Computed values

Crystal  Space group  System  Method  Result  expt.
R-phase BiFeO3  -  -  PBE+U  largest spin moment on one atom 4.164 μB  ordered moment 3.7 μB (perovskite, for Fe, neutron diffraction)
GeSb2Te4  R3m  sheet, 1 layer  r2SCAN+rVV10  theoretical smallest direct gap 0.619 eV  -